Within G0W0 from r2SCAN, CaMg2P2 (space group P-3m1, no. 164) is found to have a complexity factor of the holes by G0W0 of 1.5, a hole mass by G0W0, in the lightest direction of 0.24 mₑ, a hole mass by G0W0, in the heaviest direction of 1.27 mₑ, an assured complexity factor of the holes by G0W0 of 1.5 and an assured density-of-states mass of the holes by G0W0 of 0.68 mₑ.
AgZnGaTe3 (space group C222_1, no. 20) (temperature: 300) was studied in r2SCAN+rVV10, where its lattice thermal conductivity along c at 300 K by the Boltzmann equation in r2SCAN equals 2.96 W/(m K).